First-principles data

r2SCAN+rVV10 with HSE06 band edges predicts that ZrO2 (110) (Pca21) on top of Ba3SiO5 (112) (I4/mcm), coincidence cell 2 has a band offset VBM(ZrO2) − VBM(Ba3SiO5) of -2.33 eV and a band offset CBM(ZrO2) − CBM(Ba3SiO5) of -1.77 eV.

r2SCAN+rVV10 with HSE06 band edges gives R-3m RbSmO2(0001) on P63mc GaN(10-10) (remark: 4f levels left out) a band offset VBM(RbSmO2) − VBM(GaN) of 2.32 eV and a band offset CBM(RbSmO2) − CBM(GaN) of 4.01 eV.